DFT results

monoclinic gallium sesquioxide, iron substitutional on gallium (FeGa), at the 4i position with 6 O nearest neighbours at 2.00 Å on average by r2SCAN with HSE06 band edges (remark: a further charge may be stable; this method missed its lab check) → minimum stable charge state -1 e
zinc-blende ZnTe, copper interstitial (Cuᵢ) by DD-RSH-CAM (remark: a lower state may be missing; the guest may have taken a host atom's site; a further charge may be stable; this method missed its lab check) → minimum stable charge state -1 e
monoclinic zirconium(IV) oxide, palladium interstitial (Pdᵢ) by HSE06 hybrid DFT (remark: a lower state may be missing; a further charge may be stable; this method missed its lab check) → minimum stable charge state 0.00 e
α-Al2O3 (R-3c), interstitial N by HSE06 hybrid DFT (remark: a lower state may be missing; the guest may have taken a host atom's site; a further charge may be stable; this method missed its lab check) → minimum stable charge state -3 e